First-principles data

We ran DFT (PBEsol) on InAlO3 [R32] (remark: doubtful: it includes the strain energy of another functional's geometry) and found that its heat of formation is -2.30 eV per atom.
When KSbSe2 [P2/c] is calculated with r2SCAN meta-GGA (remark: doubtful: it includes the strain energy of another functional's geometry), the heat of formation is -0.81 eV per atom.